DFT results

Calculations on the (010) surface of PdNiGeSi (space group Pmc21) (thickness t = 5.9 Å) with RPBE yield an electron work function of 3.9 eV. Calculations on the (10-10) surface of Re3Co (space group P63/mmc) (thickness t = 4.6 Å) with DFT (PBEsol) yield an electron work function of 4.8 eV. Calculations on the (110) surface of B2 GaCo (space group Pm-3m) (4.1 Å film) with DFT (PBE) yield an electron work function of 4.7 eV. Calculations on the (010) surface of RuNiSi2 (space group Pmn21) (thickness t = 10.9 Å) with LAK yield an electron work function of 4.6 eV. Calculations on the (010) surface of Ti2HfCN2 (space group Imm2) (thickness t = 6.5 Å) with DFT (PBEsol) yield an electron work function of 3.1 eV. Experimentally, TiSi2 (Fddd) has a work function of 3.95 eV. Calculations on the (001) surface of C49 TiSi2 (space group Cmcm) (3.6 Å film) with r²SCAN+rVV10 yield an electron work function of 4.4 eV. Calculations on the (100) surface of TiNbO4 (space group Cmmm) (9.9 Å film) with vdW-DF-cx yield an electron work function of 4.9 eV. Calculations on the (001) surface of Pt2Pd3 (space group Immm) (thickness t = 13.9 Å) with DFT (PBE) yield an electron work function of 4.9 eV. With DFT-LDA, we obtain for the (100) surface of PtNiSi2 (space group Pmn21) (3.5 Å film) an electron work function of 4.7 eV. With DFT (PBEsol), we obtain for a (111)-oriented slab of NiAg3 (about 9 Å thick, with copper in place of the outermost silver) an electron work function of 4.7 eV. Calculations on the (100) surface of ZrTiSi2 (space group Pmn21) (5.6 Å film) with DFT (PBEsol) yield an electron work function of 3.9 eV. With DFT (PBE), we obtain for the (110) surface of ThSi2-type barium digermanide (thickness t = 5.0 Å) an electron work function of 2.3 eV. With DFT (PBEsol), we obtain for the (001) surface of HfGe2 (space group Cmcm) (5.6 Å film) an electron work function of 4.3 eV. Calculations on a 2D sheet of zirconium(IV) telluride with PW91 yield an electron work function of 4.9 eV. With DFT (PBEsol), we obtain for the (111) surface of Mn3Ge (space group Pm-3m) (10.4 Å film) an electron work function of 4.7 eV. Calculations on the (100) surface of Ag2Cd (space group Immm) (thickness t = 9.1 Å) with DFT (PBE) yield an electron work function of 4.0 eV.